Computed values

Q: What does RPBE//rev-vdW-DF2 give for the reaction Ru(dmbd)(CO)3* → Ru(CO)3* + dmbd* on Al-terminated RuAl(100) precovered with 16.1 H per nm² (1.61 nm² cell, dmbd: 2,3-dimethylbutadiene) (remark: DFT didn't follow the whole path)?
A: The activation barrier from the adsorbed reactant is 0.31 eV and the energy of the transition state relative to the gas-phase reactant is 0.09 eV.